Compound & Symmetry & experiment & Theory & Formation energy [eV per atom] \\
\hline
δ-AuSn & P63/mmc & formation enthalpy = -30.1 kJ/mol (NiAs type, 298 K) & PET-OMATPES (a learned potential that was trained on r²SCAN), at its own relaxed structure and not DFT's & -0.12 \\
Cs2MgSn3Se8 & P212121, orthorhombic & - & rVV10 & -0.73 \\
CsLu7Se11 & Cmce & - & DFT-PBEsol & -1.79 \\
K2EuSiSe5 & P21/c, monoclinic & - & r²SCAN+D3 & -1.30 \\